Relaxed structures from a DFT study of Al(CH3)2 adsorbed on Al-terminated θ-CuAl2(001) precovered with 3.8 (Cp) per nm²

They can include metastable forms and reference structures, such as a clean host or a free molecule. Learned potentials proposed many of the starting structures, and made any amorphous part.

A slab (Al81C37Cu30H41), relaxed in rev-vdW-DF2 with the first 60 atoms held:
189
Lattice="13.5152 0 0 0 13.5152 0 0 0 27.5" pbc="T T F"
Al 2.275 0.068 6
Al 5.474 0.428 6
Al 13.447 2.275 6
Al 3.131 2.635 6
Al 7.681 2.771 6
Al 10.88 3.131 6
Al 5.338 4.978 6
Al 8.537 5.338 6
Al 13.087 5.474 6
Al 2.771 5.834 6
Al 10.744 7.681 6
Al 0.428 8.041 6
Al 4.978 8.177 6
Al 8.177 8.537 6
Al 2.635 10.384 6
Al 5.834 10.744 6
Al 10.384 10.88 6
Al 0.068 11.24 6
Al 8.041 13.087 6
Al 11.24 13.447 6
Cu 0 0 7.218
Cu 9.461 1.352 7.218
Cu 5.406 2.703 7.218
Cu 1.352 4.055 7.218
Cu 10.812 5.406 7.218
Cu 6.758 6.758 7.218
Cu 2.703 8.109 7.218
Cu 12.164 9.461 7.218
Cu 8.109 10.812 7.218
Cu 4.055 12.164 7.218
Al 3.987 0.924 8.435
Al 7.186 1.284 8.435
Al 11.736 1.419 8.435
Al 1.419 1.779 8.435
Al 9.393 3.627 8.435
Al 12.591 3.987 8.435
Al 3.627 4.122 8.435
Al 6.826 4.482 8.435
Al 1.284 6.33 8.435
Al 4.482 6.69 8.435
Al 9.033 6.826 8.435
Al 12.232 7.186 8.435
Al 6.69 9.033 8.435
Al 9.889 9.393 8.435
Al 0.924 9.529 8.435
Al 4.122 9.889 8.435
Al 12.096 11.736 8.435
Al 1.779 12.096 8.435
Al 6.33 12.232 8.435
Al 9.529 12.591 8.435
Cu 0 0 9.653
Cu 9.461 1.352 9.653
Cu 5.406 2.703 9.653
Cu 1.352 4.055 9.653
Cu 10.812 5.406 9.653
Cu 6.758 6.758 9.653
Cu 2.703 8.109 9.653
Cu 12.164 9.461 9.653
Cu 8.109 10.812 9.653
Cu 4.055 12.164 9.653
Al 5.487 0.423 10.808
Al 13.461 2.26 10.809
Al 10.906 3.1 10.821
Al 8.517 5.286 10.807
Al 13.102 5.462 10.8
Al 10.729 7.701 10.793
Al 0.443 7.992 10.842
Al 5.029 8.268 10.847
Al 8.185 8.563 10.788
Al 2.644 10.408 10.787
Al 0.088 11.234 10.785
Al 8.024 13.101 10.833
Al 3.113 2.568 10.852
Al 7.661 2.74 10.87
Al 5.384 4.958 10.939
Al 2.79 5.818 10.939
Al 10.398 10.897 10.899
Al 11.224 13.436 10.915
Al 2.246 0.057 10.955
Al 5.875 10.8 10.959
Cu 9.459 1.374 12.033
Cu 1.356 4.081 12.135
Cu 10.784 5.369 12.103
Cu 6.83 6.792 12.059
Cu 2.746 8.101 12.138
Cu 12.185 9.428 12.098
Cu 4.058 12.198 12.078
Cu 5.441 2.682 12.174
Cu 8.161 10.838 12.194
Cu 13.472 13.469 12.205
Al 12.536 3.91 13.032
Al 4.568 6.704 13.032
Al 9.139 6.94 13.013
Al 12.293 7.093 12.996
Al 1.05 9.673 12.974
Al 9.37 3.591 13.145
Al 3.56 3.885 13.204
Al 4.022 9.977 13.187
Al 4.211 0.837 13.292
Al 6.878 4.547 13.299
Al 10.04 9.495 13.342
Al 9.135 12.81 13.344
Al 11.617 1.313 13.355
Al 7.258 1.403 13.384
Al 0.889 1.952 13.378
Al 1.353 6.358 13.397
Al 7.219 8.859 13.38
Al 12.515 11.485 13.372
Al 1.864 12.204 13.417
Al 6.288 12.226 13.355
C 4.71 5.748 14.829
C 3.082 0.787 15.007
C 5.048 10.069 14.951
C 3.794 4.553 15.123
C 9.414 0.201 15.174
C 10.732 1.023 15.212
C 1.878 1.753 15.16
C 6.102 5.201 15.15
H 0.462 7.533 15.15
C 6.228 9.09 15.165
C 5.715 11.443 15.208
C 8.274 1.258 15.27
C 2.411 12.93 15.268
H 2.776 4.809 15.437
H 6.837 5.964 15.441
C 10.553 10.466 15.427
C 11.832 11.198 15.401
H 2.128 2.778 15.459
H 4.444 6.562 15.54
C 1.222 6.796 15.463
H 5.933 8.081 15.489
H 9.572 10.943 15.45
C 10.317 2.391 15.568
C 8.951 2.521 15.591
H 5.036 12.222 15.585
H 8.836 5.611 15.651
H 3.085 12.152 15.659
H 11.866 12.255 15.682
H 3.799 0.993 15.836
H 11.022 3.199 15.776
H 4.298 9.888 15.757
H 11.517 0.627 15.877
H 7.447 0.992 15.95
H 8.43 3.43 15.887
H 13.446 4.97 15.907
C 10.81 9.176 15.93
C 12.809 10.268 15.926
H 9.362 13.009 16.018
C 0.959 1.052 16.085
C 4.553 3.717 16.056
C 5.859 4.099 16.091
H 2.814 8.294 16.055
H 10.065 8.4 16.108
C 7.14 9.81 16.085
H 0.35 10.486 16.075
C 6.852 11.137 16.096
C 1.264 13.248 16.147
C 0.717 5.65 16.239
C 12.195 9.052 16.2
H 11.448 5.542 16.285
C 2.275 7.378 16.298
H 0.127 1.542 16.596
H 4.126 2.896 16.633
C 9.265 5.974 16.584
H 12.677 8.164 16.604
H 7.961 9.33 16.62
H 6.62 3.629 16.714
H 7.405 11.897 16.655
H 0.725 12.511 16.744
C 10.629 5.809 16.952
C 1.467 5.532 17.385
C 2.422 6.613 17.429
C 8.588 6.628 17.628
H 7.518 6.829 17.667
H 12.819 3.48 17.913
H 1.384 4.738 18.128
H 3.146 6.777 18.227
C 10.781 6.385 18.278
Al 10.378 4.235 18.389
H 11.822 2.105 18.457
C 12.02 3.179 18.609
H 8.484 2.558 18.655
C 9.508 6.876 18.665
H 7.795 4.199 18.815
H 11.733 6.566 18.777
C 8.662 3.57 19.056
H 12.429 3.285 19.628
H 9.278 7.333 19.625
H 8.709 3.471 20.153

A slab (Al81C37Cu30H41), relaxed in rev-vdW-DF2 with the first 60 atoms held:
189
Lattice="13.5152 0 0 0 13.5152 0 0 0 27.5" pbc="T T F"
Al 2.275 0.068 6
Al 5.474 0.428 6
Al 13.447 2.275 6
Al 3.131 2.635 6
Al 7.681 2.771 6
Al 10.88 3.131 6
Al 5.338 4.978 6
Al 8.537 5.338 6
Al 13.087 5.474 6
Al 2.771 5.834 6
Al 10.744 7.681 6
Al 0.428 8.041 6
Al 4.978 8.177 6
Al 8.177 8.537 6
Al 2.635 10.384 6
Al 5.834 10.744 6
Al 10.384 10.88 6
Al 0.068 11.24 6
Al 8.041 13.087 6
Al 11.24 13.447 6
Cu 0 0 7.218
Cu 9.461 1.352 7.218
Cu 5.406 2.703 7.218
Cu 1.352 4.055 7.218
Cu 10.812 5.406 7.218
Cu 6.758 6.758 7.218
Cu 2.703 8.109 7.218
Cu 12.164 9.461 7.218
Cu 8.109 10.812 7.218
Cu 4.055 12.164 7.218
Al 3.987 0.924 8.435
Al 7.186 1.284 8.435
Al 11.736 1.419 8.435
Al 1.419 1.779 8.435
Al 9.393 3.627 8.435
Al 12.591 3.987 8.435
Al 3.627 4.122 8.435
Al 6.826 4.482 8.435
Al 1.284 6.33 8.435
Al 4.482 6.69 8.435
Al 9.033 6.826 8.435
Al 12.232 7.186 8.435
Al 6.69 9.033 8.435
Al 9.889 9.393 8.435
Al 0.924 9.529 8.435
Al 4.122 9.889 8.435
Al 12.096 11.736 8.435
Al 1.779 12.096 8.435
Al 6.33 12.232 8.435
Al 9.529 12.591 8.435
Cu 0 0 9.653
Cu 9.461 1.352 9.653
Cu 5.406 2.703 9.653
Cu 1.352 4.055 9.653
Cu 10.812 5.406 9.653
Cu 6.758 6.758 9.653
Cu 2.703 8.109 9.653
Cu 12.164 9.461 9.653
Cu 8.109 10.812 9.653
Cu 4.055 12.164 9.653
Al 5.473 0.412 10.796
Al 13.453 2.256 10.809
Al 3.088 2.566 10.849
Al 7.663 2.803 10.801
Al 10.901 3.106 10.811
Al 8.512 5.329 10.8
Al 13.101 5.472 10.781
Al 10.721 7.705 10.796
Al 0.448 7.991 10.828
Al 8.178 8.574 10.796
Al 2.64 10.405 10.788
Al 0.081 11.234 10.789
Al 8.024 13.097 10.787
Al 5.344 4.991 10.921
Al 2.769 5.823 10.947
Al 5.022 8.269 10.854
Al 10.41 10.885 10.897
Al 11.207 13.425 10.883
Al 2.223 0.048 10.967
Al 5.884 10.791 10.988
Cu 9.423 1.384 12.061
Cu 5.364 2.723 12.119
Cu 1.327 4.075 12.135
Cu 10.784 5.389 12.09
Cu 6.808 6.808 12.062
Cu 2.746 8.096 12.136
Cu 12.196 9.412 12.086
Cu 4.044 12.179 12.089
Cu 8.194 10.891 12.238
Cu 13.416 13.46 12.229
Al 7.066 1.251 13.032
Al 9.282 3.65 13.039
Al 12.515 3.949 13.029
Al 9.113 6.924 13.016
Al 12.31 7.09 12.991
Al 1.054 9.655 12.968
Al 4.559 6.71 13.07
Al 4.062 0.875 13.204
Al 3.523 3.913 13.218
Al 4.014 9.955 13.209
Al 11.563 1.401 13.274
Al 6.827 4.519 13.272
Al 10.05 9.448 13.311
Al 0.825 1.959 13.396
Al 1.359 6.35 13.401
Al 7.223 8.884 13.38
Al 12.54 11.424 13.412
Al 1.826 12.192 13.42
Al 6.257 12.188 13.421
Al 9.041 12.939 13.427
C 4.717 5.745 14.868
C 3.016 0.813 14.972
C 5.03 10.03 14.98
C 3.79 4.549 15.149
C 6.111 5.149 15.11
H 0.583 7.664 15.117
C 1.811 1.767 15.179
C 6.246 9.083 15.173
C 5.669 11.422 15.239
C 2.372 12.945 15.251
C 10.924 0.803 15.448
H 6.884 5.877 15.389
C 10.585 10.238 15.415
H 9.581 10.669 15.431
C 11.845 11.015 15.424
H 2.063 2.793 15.476
H 2.781 4.81 15.493
C 1.202 6.814 15.453
H 5.97 8.064 15.485
C 9.692 13.51 15.478
H 11.934 0.41 15.586
H 4.495 6.535 15.62
H 3.07 12.185 15.633
H 4.969 12.18 15.622
H 13.122 5.208 15.7
C 8.637 0.913 15.83
H 3.773 1.022 15.763
C 10.562 2.129 15.768
H 9.268 5.265 15.789
H 4.294 9.816 15.791
H 11.837 12.05 15.775
H 11.255 2.966 15.859
C 10.871 8.967 15.95
H 9.701 12.504 15.902
H 7.597 0.635 15.997
C 9.164 2.199 15.952
C 4.562 3.678 16.043
C 5.878 4.025 16.032
C 12.832 10.117 15.985
C 0.935 1.05 16.133
C 0.488 5.707 16.109
H 10.151 8.162 16.097
C 7.13 9.818 16.115
C 6.805 11.133 16.144
H 8.613 3.102 16.198
H 0.361 10.374 16.161
C 1.249 13.246 16.168
H 2.913 8.056 16.267
C 12.245 8.889 16.268
C 2.247 7.203 16.4
H 4.137 2.849 16.609
H 6.66 3.49 16.576
H 7.97 9.366 16.645
H 0.125 1.531 16.686
C 9.414 5.784 16.739
H 12.735 8.02 16.702
H 7.328 11.894 16.728
H 7.626 7.147 16.844
H 0.738 12.497 16.775
C 1.126 5.414 17.29
C 8.483 6.684 17.33
H 11.38 5.008 17.44
C 2.204 6.357 17.481
C 10.523 5.66 17.592
H 0.873 4.604 17.974
H 2.874 6.379 18.34
C 9.059 7.118 18.594
C 10.31 6.466 18.725
H 9.245 3.428 18.869
H 5.084 5.486 18.891
Al 7.632 5.48 18.863
H 7.538 2.929 18.981
H 5.663 7.16 19.019
H 8.686 7.939 19.208
C 8.271 3.685 19.306
C 5.849 6.128 19.356
H 10.979 6.555 19.578
H 8.356 3.586 20.401
H 5.678 6.095 20.445

A slab (Al81C37Cu30H41), relaxed in rev-vdW-DF2 with the first 60 atoms held:
189
Lattice="13.5152 0 0 0 13.5152 0 0 0 27.5" pbc="T T F"
Al 2.275 0.068 6
Al 5.474 0.428 6
Al 13.447 2.275 6
Al 3.131 2.635 6
Al 7.681 2.771 6
Al 10.88 3.131 6
Al 5.338 4.978 6
Al 8.537 5.338 6
Al 13.087 5.474 6
Al 2.771 5.834 6
Al 10.744 7.681 6
Al 0.428 8.041 6
Al 4.978 8.177 6
Al 8.177 8.537 6
Al 2.635 10.384 6
Al 5.834 10.744 6
Al 10.384 10.88 6
Al 0.068 11.24 6
Al 8.041 13.087 6
Al 11.24 13.447 6
Cu 0 0 7.218
Cu 9.461 1.352 7.218
Cu 5.406 2.703 7.218
Cu 1.352 4.055 7.218
Cu 10.812 5.406 7.218
Cu 6.758 6.758 7.218
Cu 2.703 8.109 7.218
Cu 12.164 9.461 7.218
Cu 8.109 10.812 7.218
Cu 4.055 12.164 7.218
Al 3.987 0.924 8.435
Al 7.186 1.284 8.435
Al 11.736 1.419 8.435
Al 1.419 1.779 8.435
Al 9.393 3.627 8.435
Al 12.591 3.987 8.435
Al 3.627 4.122 8.435
Al 6.826 4.482 8.435
Al 1.284 6.33 8.435
Al 4.482 6.69 8.435
Al 9.033 6.826 8.435
Al 12.232 7.186 8.435
Al 6.69 9.033 8.435
Al 9.889 9.393 8.435
Al 0.924 9.529 8.435
Al 4.122 9.889 8.435
Al 12.096 11.736 8.435
Al 1.779 12.096 8.435
Al 6.33 12.232 8.435
Al 9.529 12.591 8.435
Cu 0 0 9.653
Cu 9.461 1.352 9.653
Cu 5.406 2.703 9.653
Cu 1.352 4.055 9.653
Cu 10.812 5.406 9.653
Cu 6.758 6.758 9.653
Cu 2.703 8.109 9.653
Cu 12.164 9.461 9.653
Cu 8.109 10.812 9.653
Cu 4.055 12.164 9.653
Al 5.494 0.419 10.844
Al 3.119 2.636 10.84
Al 7.653 2.785 10.822
Al 10.929 3.104 10.789
Al 10.708 7.683 10.798
Al 5.033 8.222 10.846
Al 8.184 8.534 10.789
Al 2.639 10.409 10.776
Al 0.095 11.251 10.799
Al 8.011 13.077 10.837
Al 2.246 0.06 10.862
Al 13.495 2.241 10.931
Al 5.382 4.946 10.897
Al 8.536 5.34 10.885
Al 13.082 5.414 10.862
Al 2.761 5.792 10.911
Al 0.433 7.96 10.856
Al 5.861 10.752 10.892
Al 10.396 10.863 10.923
Al 11.237 13.427 10.932
Cu 9.441 1.362 11.984
Cu 10.741 5.379 12.111
Cu 6.865 6.744 12.111
Cu 2.724 8.099 12.115
Cu 12.215 9.411 12.094
Cu 4.064 12.164 12.068
Cu 13.473 0.009 12.225
Cu 5.379 2.654 12.178
Cu 1.356 4.035 12.235
Cu 8.16 10.749 12.169
Al 4.487 6.56 12.926
Al 1.065 9.74 12.956
Al 3.82 0.855 13.09
Al 9.332 3.547 13.081
Al 12.502 3.859 13.054
Al 12.206 7.095 13.053
Al 4.16 9.887 13.074
Al 7.257 1.323 13.199
Al 9.324 12.692 13.187
Al 11.52 1.37 13.336
Al 6.767 4.433 13.302
Al 10.071 9.324 13.315
Al 12.327 11.566 13.252
Al 6.308 12.113 13.25
Al 1.303 6.363 13.379
Al 7.381 8.745 13.432
Al 1.883 12.302 13.403
Al 3.428 3.507 13.513
Al 1.234 1.729 13.595
Al 9.18 6.656 13.628
C 4.628 5.703 14.738
C 5.171 10.01 14.848
H 0.635 7.887 14.957
C 9.369 0.035 15.051
C 8.129 0.947 15.145
C 6.03 5.217 15.105
C 5.778 11.397 15.136
C 10.585 0.989 15.188
H 13.059 1.971 15.219
C 3.722 4.576 15.249
H 6.754 6.028 15.233
C 6.33 9.047 15.167
H 8.696 5.003 15.321
C 10.555 10.455 15.344
H 9.529 10.825 15.331
C 11.754 11.305 15.293
H 4.888 0.673 15.404
H 11.37 5.179 15.449
H 4.397 6.592 15.37
C 1.303 7.097 15.355
H 2.706 4.896 15.517
H 6.012 8.051 15.51
H 5.047 12.144 15.468
C 8.636 2.25 15.566
C 10.009 2.284 15.581
C 9.233 5.915 15.636
H 3.122 8.404 15.644
H 4.369 9.85 15.598
H 11.67 12.361 15.556
H 7.276 0.559 15.719
C 0.528 1.734 15.66
H 11.363 0.652 15.892
H 7.989 3.065 15.887
H 10.593 3.138 15.93
C 10.934 9.216 15.88
C 12.817 10.495 15.855
H 9.355 12.802 15.86
Al 2.577 12.897 15.944
H 0.329 10.824 16.004
H 3.656 1.691 16.139
H 13.266 5.646 16.149
C 10.627 5.695 16.057
C 2.465 7.645 16.059
H 10.259 8.388 16.085
C 7.189 9.807 16.101
C 6.88 11.13 16.074
C 4.073 0.678 16.152
C 12.322 9.238 16.171
H 0.038 13.105 16.229
H 1.121 3.81 16.276
C 4.501 3.981 16.345
C 5.809 4.343 16.263
C 0.672 6.194 16.326
C 0.641 0.477 16.42
C 1.072 2.753 16.525
H 12.883 8.414 16.607
H 2.455 10.332 16.631
H 7.397 11.904 16.644
H 7.999 9.355 16.677
C 8.617 6.604 16.782
H 7.568 6.879 16.866
H 6.584 4.042 16.97
H 4.56 0.531 17.135
H 4.079 3.341 17.117
C 2.591 11.3 17.135
C 10.817 6.239 17.303
C 2.55 7.072 17.302
C 1.443 6.16 17.462
C 1.226 0.789 17.663
C 1.52 2.18 17.701
H 3.562 11.257 17.659
C 9.568 6.798 17.754
H 11.754 6.268 17.858
H 1.807 11.356 17.91
H 3.323 7.262 18.046
H 1.262 5.54 18.341
H 1.418 0.081 18.469
H 2.018 2.696 18.521
H 9.412 7.298 18.709

A slab (Al81C37Cu30H41), relaxed in rev-vdW-DF2 with the first 60 atoms held:
189
Lattice="13.5152 0 0 0 13.5152 0 0 0 27.5" pbc="T T F"
Al 2.275 0.068 6
Al 5.474 0.428 6
Al 13.447 2.275 6
Al 3.131 2.635 6
Al 7.681 2.771 6
Al 10.88 3.131 6
Al 5.338 4.978 6
Al 8.537 5.338 6
Al 13.087 5.474 6
Al 2.771 5.834 6
Al 10.744 7.681 6
Al 0.428 8.041 6
Al 4.978 8.177 6
Al 8.177 8.537 6
Al 2.635 10.384 6
Al 5.834 10.744 6
Al 10.384 10.88 6
Al 0.068 11.24 6
Al 8.041 13.087 6
Al 11.24 13.447 6
Cu 0 0 7.218
Cu 9.461 1.352 7.218
Cu 5.406 2.703 7.218
Cu 1.352 4.055 7.218
Cu 10.812 5.406 7.218
Cu 6.758 6.758 7.218
Cu 2.703 8.109 7.218
Cu 12.164 9.461 7.218
Cu 8.109 10.812 7.218
Cu 4.055 12.164 7.218
Al 3.987 0.924 8.435
Al 7.186 1.284 8.435
Al 11.736 1.419 8.435
Al 1.419 1.779 8.435
Al 9.393 3.627 8.435
Al 12.591 3.987 8.435
Al 3.627 4.122 8.435
Al 6.826 4.482 8.435
Al 1.284 6.33 8.435
Al 4.482 6.69 8.435
Al 9.033 6.826 8.435
Al 12.232 7.186 8.435
Al 6.69 9.033 8.435
Al 9.889 9.393 8.435
Al 0.924 9.529 8.435
Al 4.122 9.889 8.435
Al 12.096 11.736 8.435
Al 1.779 12.096 8.435
Al 6.33 12.232 8.435
Al 9.529 12.591 8.435
Cu 0 0 9.653
Cu 9.461 1.352 9.653
Cu 5.406 2.703 9.653
Cu 1.352 4.055 9.653
Cu 10.812 5.406 9.653
Cu 6.758 6.758 9.653
Cu 2.703 8.109 9.653
Cu 12.164 9.461 9.653
Cu 8.109 10.812 9.653
Cu 4.055 12.164 9.653
Al 5.487 0.423 10.809
Al 13.462 2.26 10.81
Al 10.906 3.1 10.821
Al 8.517 5.286 10.806
Al 13.101 5.461 10.8
Al 10.731 7.699 10.798
Al 0.443 7.991 10.841
Al 5.029 8.269 10.848
Al 8.185 8.561 10.789
Al 2.643 10.409 10.785
Al 0.086 11.234 10.786
Al 8.022 13.101 10.833
Al 3.112 2.568 10.851
Al 7.66 2.741 10.87
Al 5.383 4.956 10.936
Al 2.787 5.817 10.936
Al 10.398 10.896 10.899
Al 11.223 13.435 10.915
Al 2.245 0.057 10.955
Al 5.874 10.8 10.958
Cu 9.458 1.374 12.032
Cu 1.355 4.082 12.138
Cu 10.785 5.369 12.105
Cu 6.826 6.789 12.059
Cu 2.747 8.104 12.134
Cu 12.184 9.425 12.099
Cu 4.058 12.199 12.076
Cu 5.439 2.682 12.175
Cu 8.159 10.835 12.193
Cu 13.47 13.468 12.206
Al 12.534 3.909 13.033
Al 4.56 6.691 13.022
Al 9.133 6.935 13.015
Al 12.301 7.089 13.001
Al 1.05 9.675 12.969
Al 9.367 3.592 13.145
Al 3.555 3.879 13.208
Al 4.019 9.98 13.185
Al 4.207 0.837 13.292
Al 6.873 4.546 13.302
Al 10.036 9.489 13.338
Al 9.138 12.807 13.34
Al 11.614 1.313 13.356
Al 7.256 1.399 13.381
Al 0.884 1.952 13.382
Al 1.358 6.368 13.402
Al 7.213 8.857 13.378
Al 12.511 11.482 13.375
Al 1.863 12.202 13.414
Al 6.287 12.224 13.353
C 4.692 5.733 14.822
C 5.043 10.072 14.949
C 3.079 0.783 15.007
C 3.78 4.539 15.131
H 0.518 7.599 15.142
C 9.411 0.197 15.172
C 10.727 1.023 15.212
C 1.87 1.742 15.166
C 6.086 5.198 15.152
C 6.219 9.086 15.162
C 5.717 11.443 15.207
C 8.268 1.25 15.268
C 2.414 12.922 15.265
H 2.76 4.795 15.443
H 6.813 5.968 15.439
C 10.544 10.465 15.428
H 9.565 10.946 15.45
C 11.827 11.187 15.405
H 2.116 2.767 15.47
H 4.421 6.557 15.52
C 1.243 6.833 15.466
H 5.918 8.079 15.484
C 10.307 2.389 15.569
C 8.941 2.515 15.592
H 5.042 12.223 15.586
H 8.787 5.615 15.674
H 3.092 12.146 15.651
H 11.869 12.243 15.691
H 3.796 0.99 15.836
H 11.01 3.199 15.779
H 4.293 9.894 15.755
H 11.512 0.629 15.878
H 7.44 0.981 15.945
H 8.418 3.422 15.889
H 13.401 5.049 15.873
C 10.793 9.169 15.92
C 12.799 10.248 15.922
H 9.36 13.004 16.016
C 0.954 1.034 16.088
C 4.544 3.712 16.066
C 5.848 4.1 16.097
H 2.872 8.274 16.097
H 10.043 8.397 16.095
C 7.133 9.801 16.083
H 0.342 10.458 16.072
C 6.853 11.13 16.095
C 1.267 13.231 16.145
C 0.691 5.697 16.222
C 12.178 9.033 16.188
H 11.404 5.558 16.269
C 2.304 7.37 16.319
H 0.121 1.517 16.601
H 4.12 2.893 16.648
C 9.226 5.975 16.604
H 12.654 8.138 16.581
H 7.951 9.316 16.619
H 6.612 3.636 16.722
H 7.408 11.886 16.655
H 0.732 12.488 16.739
C 10.595 5.814 16.952
C 1.425 5.538 17.373
C 2.413 6.587 17.442
C 8.56 6.62 17.66
H 7.49 6.814 17.715
H 12.802 3.466 17.849
H 1.308 4.737 18.104
H 3.133 6.718 18.25
C 10.763 6.382 18.279
Al 10.376 4.23 18.384
H 11.833 2.107 18.475
C 12.03 3.186 18.583
H 8.496 2.54 18.655
C 9.492 6.865 18.686
H 7.801 4.174 18.841
H 11.719 6.564 18.77
C 8.674 3.548 19.065
H 12.473 3.33 19.583
H 9.274 7.313 19.653
H 8.734 3.438 20.161

A slab (Al80C35Cu30H35), relaxed in rev-vdW-DF2 with the first 60 atoms held:
180
Lattice="13.5152 0 0 0 13.5152 0 0 0 27.5" pbc="T T F"
Al 2.275 0.068 6
Al 5.474 0.428 6
Al 13.447 2.275 6
Al 3.131 2.635 6
Al 7.681 2.771 6
Al 10.88 3.131 6
Al 5.338 4.978 6
Al 8.537 5.338 6
Al 13.087 5.474 6
Al 2.771 5.834 6
Al 10.744 7.681 6
Al 0.428 8.041 6
Al 4.978 8.177 6
Al 8.177 8.537 6
Al 2.635 10.384 6
Al 5.834 10.744 6
Al 10.384 10.88 6
Al 0.068 11.24 6
Al 8.041 13.087 6
Al 11.24 13.447 6
Cu 0 0 7.218
Cu 9.461 1.352 7.218
Cu 5.406 2.703 7.218
Cu 1.352 4.055 7.218
Cu 10.812 5.406 7.218
Cu 6.758 6.758 7.218
Cu 2.703 8.109 7.218
Cu 12.164 9.461 7.218
Cu 8.109 10.812 7.218
Cu 4.055 12.164 7.218
Al 3.987 0.924 8.435
Al 7.186 1.284 8.435
Al 11.736 1.419 8.435
Al 1.419 1.779 8.435
Al 9.393 3.627 8.435
Al 12.591 3.987 8.435
Al 3.627 4.122 8.435
Al 6.826 4.482 8.435
Al 1.284 6.33 8.435
Al 4.482 6.69 8.435
Al 9.033 6.826 8.435
Al 12.232 7.186 8.435
Al 6.69 9.033 8.435
Al 9.889 9.393 8.435
Al 0.924 9.529 8.435
Al 4.122 9.889 8.435
Al 12.096 11.736 8.435
Al 1.779 12.096 8.435
Al 6.33 12.232 8.435
Al 9.529 12.591 8.435
Cu 0 0 9.653
Cu 9.461 1.352 9.653
Cu 5.406 2.703 9.653
Cu 1.352 4.055 9.653
Cu 10.812 5.406 9.653
Cu 6.758 6.758 9.653
Cu 2.703 8.109 9.653
Cu 12.164 9.461 9.653
Cu 8.109 10.812 9.653
Cu 4.055 12.164 9.653
Al 2.249 0.094 10.817
Al 5.503 0.416 10.845
Al 3.132 2.637 10.826
Al 7.669 2.785 10.829
Al 10.928 3.105 10.8
Al 10.699 7.684 10.809
Al 8.177 8.543 10.795
Al 2.634 10.396 10.774
Al 0.089 11.237 10.801
Al 8.018 13.082 10.85
Al 13.483 2.246 10.878
Al 5.378 4.956 10.905
Al 8.542 5.35 10.903
Al 13.092 5.421 10.862
Al 2.766 5.802 10.921
Al 0.436 7.965 10.854
Al 5.026 8.23 10.869
Al 5.849 10.756 10.918
Al 10.383 10.858 10.909
Al 11.22 13.419 10.907
Cu 9.469 1.364 11.992
Cu 10.762 5.377 12.125
Cu 6.857 6.766 12.112
Cu 2.713 8.101 12.144
Cu 12.206 9.412 12.09
Cu 4.035 12.181 12.078
Cu 5.418 2.662 12.167
Cu 1.374 4.035 12.208
Cu 8.143 10.774 12.168
Cu 13.449 13.493 12.16
Al 4.489 6.575 12.968
Al 12.249 7.104 13.029
Al 1.043 9.75 13.002
Al 3.841 0.886 13.055
Al 9.369 3.538 13.103
Al 12.54 3.829 13.051
Al 4.036 9.946 13.148
Al 7.291 1.343 13.235
Al 12.219 11.573 13.223
Al 9.334 12.701 13.206
Al 11.586 1.332 13.341
Al 6.81 4.455 13.278
Al 10.028 9.326 13.282
Al 6.299 12.16 13.257
Al 1.833 12.307 13.303
Al 1.2 1.744 13.439
Al 1.337 6.324 13.405
Al 7.293 8.798 13.424
Al 3.455 3.516 13.462
Al 9.157 6.698 13.591
C 4.654 5.686 14.773
C 5.065 10.101 14.899
C 9.413 0.056 15.067
C 6.078 5.237 15.094
H 0.479 7.533 15.144
C 5.713 11.487 15.146
C 8.207 1.018 15.16
C 10.668 0.964 15.189
C 3.803 4.488 15.219
H 6.779 6.061 15.248
C 6.239 9.126 15.164
H 8.713 5.054 15.272
H 9.547 10.879 15.323
C 11.797 11.237 15.32
H 11.389 5.239 15.36
H 4.389 6.536 15.445
C 10.551 10.456 15.351
H 0.321 12.588 15.407
H 2.788 4.746 15.547
C 1.237 6.792 15.457
H 5.923 8.133 15.517
H 5.011 12.269 15.47
C 1.113 13.315 15.543
C 0.899 1.234 15.597
C 8.774 2.306 15.563
C 10.145 2.282 15.583
C 9.253 5.96 15.6
H 11.769 12.281 15.644
H 13.427 1.685 15.727
H 4.301 9.937 15.695
H 7.359 0.668 15.769
C 10.853 9.178 15.831
H 11.442 0.595 15.882
H 10.76 3.119 15.916
H 8.171 3.151 15.887
C 12.81 10.342 15.852
H 9.377 12.831 15.882
H 13.405 5.036 16.012
C 10.652 5.727 15.995
H 2.864 8.283 15.976
H 10.128 8.389 16.02
H 0.336 10.603 16.037
C 2.416 13.051 15.997
C 12.243 9.108 16.119
C 7.125 9.877 16.085
C 6.829 11.202 16.067
H 2.864 12.062 16.099
C 2.089 1.788 16.172
C 4.635 3.82 16.234
C 5.916 4.271 16.184
C 0.717 5.69 16.285
C 2.308 7.39 16.261
C 3.026 0.771 16.352
H 2.208 2.842 16.409
H 12.748 8.242 16.538
H 7.942 9.416 16.644
H 7.369 11.97 16.625
H 4.045 0.885 16.716
C 8.653 6.614 16.775
H 4.275 3.074 16.938
H 6.71 3.956 16.862
H 7.605 6.89 16.881
C 10.859 6.228 17.256
C 1.468 5.611 17.432
C 2.446 6.674 17.423
C 9.617 6.773 17.741
H 11.806 6.229 17.796
H 1.356 4.867 18.221
H 3.175 6.861 18.211
H 9.473 7.243 18.713
